Simulation summary

Compound & Symmetry & System & Functional & Remark & WF [eV] \\
\hline
(110) tetragonal Y₅Ru₄Ni surface & P4/mmm & film thickness 9.5 Å & PBEsol & - & 3.6 \\
Ni₂GaP & - & slab cut parallel to the (010) plane, slab thickness of about 8 Å, indexed in the ordered cell, P atoms nearest the surface replaced with Sb & HSE06 & - & 4.8 \\
ScPd2In2 & P-3m1 & (10-10) surface, 11.8 Å film & BEEF-vdW & - & 4.6 \\
(100) tetragonal FeAuZn surface & P4/nmm & film thickness 11.8 Å & r²SCAN & - & 4.3 \\
(110) tetragonal Rh₅NiAl₄ surface & P4/mmm & film thickness 8.4 Å & PBEsol & - & 4.9 \\
(100) orthorhombic AgInBi surface & Immm & film thickness 8.3 Å & SOGGA & - & 4.1 \\
HfNb₆Mo₂ & - & slab cut parallel to the (001) plane, slab thickness of about 9 Å, indexed in the ordered cell, Nb atoms nearest the surface replaced with Ti & LDA & - & 3.0 \\
(11-20) rhombohedral MgSc₂Au₄In surface & R-3m & film thickness 7.0 Å & PBEsol & - & 4.1 \\
(101) tetragonal BaIr₂B₂ surface & I4/mmm & film thickness 3.7 Å & HSE06 & doubtful & 4.3 \\
Pt3Pd2 & - & (110) film, about 8 Å thick ({100} on the underlying cubic axes) & HISS & - & 5.5 \\
tetragonal AcSbOSe₂ & P4/nmm & 2D sheet, 2 ML & rVV10 & - & 5.3 \\
(100) monoclinic Ru₂Rh₃Pt₄ surface & C2/m & film thickness 21.8 Å & optB88-vdW & - & 5.0 \\